Simulation summary

| Formula | Space group | System | Functional | Remark | Result |
|---|---|---|---|---|---|
| Sr₃CoIrO₆ | R3̄c, #167 | - | r2SCAN | - | ΔE_hull 8 meV per atom; atomisation energy per atom 5.31 eV atom⁻¹; crystal density 6.87 g/cc; ΔHf (incl. SOC) -2.203 eV atom⁻¹ |
| rutile TiO2 | P42/mnm | Ni on Ti's site | HSE06 | further charges may be stable | zero-phonon line for electron capture in charge state -1 2.61 eV; structural relaxation energy after a defect of charge -1 captures an electron 1.10 eV; average vibrational quantum for electron capture by a centre of charge -1 75 meV; HR factor S, lower limit (e⁻ capture, charge state -1) 14.6; classical energy barrier to non-radiative electron capture by the defect in charge state -1 0.51 eV; vertical emission energy for radiative electron capture by the -1 state 1.51 eV |
| Ba3Ta2VO9 | P-3m1 | (01-11) surface, ending in Ta2VO6 over Ba3O3, from the bulk band edges | HSE06 | The ionisation energy lies outside the usual range, so it may be wrong | conduction band minimum below the vacuum level 2.09 eV |
| double perovskite Sr₂YSbO₆ | - | Zr_{Y} | HSE06 | - | (+/-) CTL above the VBM 4.71 eV; (+/-) CTL below the CBM 1.06 eV; (-/3-) CTL above the VBM 4.98 eV; (-/3-) CTL below the CBM 0.80 eV |
| YZnAl(101̄2) surface | P6₃/mmc, #194 | top layer ZnAl, then 2 Y | r2SCAN | - | surface energy per unit area 1.11 J/m2 |
| 3C-GaP | - | Mg_{Ga}-Mg_{Ga} pair | HSE06 | - | (-/2-) CTL above the VBM 0.37 eV; (-/2-) CTL below the CBM 1.87 eV |
| Ba₂Si₅N₈ | Pmn2₁, #31 | Nᵢ | HSE06 | - | (+/0) CTL above the VBM 0.93 eV; (+/0) CTL below the CBM 3.20 eV; (0/-) CTL above the VBM 2.08 eV; (0/-) CTL below the CBM 2.05 eV; (-/3-) CTL above the VBM 3.44 eV; (-/3-) CTL below the CBM 0.69 eV |
| MgCu2-type SrAl₂(110) surface | Fd3̄m, #227 | top layer a half layer of Al, then SrAl | r2SCAN | - | perpendicular relaxation of the outermost aluminum atoms away from the slab's central plane -0.32 Å |
| Ba2ZnSi2O7 | C2/c | Mn on Zn's site | r²SCAN with HSE06 band edges | further charges may be stable | FWHM at room temperature of the luminescence from electron capture by a centre of charge +1 0.87 eV |
| In(SeO₃)(OH) | P1̄, #2 | (010) surface, top layer 2 O, then Se, from the bulk band edges | HSE06 | - | conduction band minimum below the vacuum level 2.71 eV |
| SiP₂O₇ | P6₃/m, #176 | N_{O}, Wyckoff position 2c at (1/3, 2/3, 0.25) | HSE06 | - | (+/0) CTL above the VBM 0.71 eV; (+/0) CTL below the CBM 7.48 eV; (0/-) CTL above the VBM 2.43 eV; (0/-) CTL below the CBM 5.76 eV |
| YSc₃Ir₇Ge₆ | Im3̄m, #229 | randomly substituted solid solution | r2SCAN | - | E_mix 4.3 meV per atom; regular-solution interaction parameter 0.096 eV per shared site; crystal density 12.08 g/cc; excess volume relative to Vegard's law 0.0 % |
| MgIn2F4 | C2/c | (010) surface, ending in 2 F over 2 In, from the bulk band edges | HSE06 | - | valence band maximum below the vacuum level 4.17 eV |
| Mg₂Cd₃Se₅ | I4̄m2, #119 | Li_{Mg} | r²SCAN+rVV10 with HSE06 band edges | further charges may be stable | number of unpaired spins in charge state 0 1; number of unpaired spins in charge state -1 0.00 |
| Pb₂ZrTiO₆ | R3m, #160 | Ru_{Ti} | r²SCAN with HSE06 band edges | - | FWHM at room temperature of the luminescence from electron capture by a centre of charge +1 0.55 eV |
| Dy₂O₂(CN₂) | P3̄m1, #164 | (011̄1) surface, top layer O, then N, from the bulk band edges | r2SCAN | 4f levels left out | valence band maximum below the vacuum level 5.89 eV |
| KC₃O₄N₃ | C2/m, #12 | Hᵢ | r²SCAN with HSE06 band edges | - | (+/0) CTL above the VBM 0.57 eV; (+/0) CTL below the CBM 1.04 eV |
| La₂MgRuO₆(101̄4) surface | R3̄, #148 | top layer 2 O, then La₂MgRuO₂, from the bulk band edges | r2SCAN | - | valence band maximum below the vacuum level 4.36 eV |
| h-BN | P63/mmc | C on B's site | r2SCAN | - | (+/0) CTL above the VBM 3.06 eV; (0/-) CTL above the VBM 4.78 eV |
| RhSi(010) surface | P2₁/c, #14 | top layer RhSi, then RhSi | r2SCAN | - | surface energy per unit area 1.88 J/m2 |
| polar orthorhombic ZrO₂ | - | Cu_{Zr} | r²SCAN with HSE06 band edges | further charges may be stable | FWHM at room temperature of the luminescence from electron capture by a centre of charge -1 0.55 eV |
| InTi₄N₃ | P6₃/mmc, #194 | interchange of one In atom and one Ti atom, charge: 0 | r2SCAN | - | defect formation energy E_form of a closely spaced antisite pair 4.11 eV |
| MnPd₇(010) surface | Cmmm, #65 | top layer 2 Pd, then MnPd | r2SCAN | - | vacuum work function 4.51 eV |
| InGaZnO₄ | P2/m, #10 | Sn_{Ga}-v_{In} pair, chemically ordered alloy | PBE0 | Sn_Ga–v_In(-1) can rearrange into a lower defect; Sn_Ga–v_In can rearrange into a lower defect | binding energy of the complex ((Sn_{Ga}-v_{In})⁻ from Sn_{Ga}⁺ + v_{In}²⁻, positive = bound) 0.69 eV |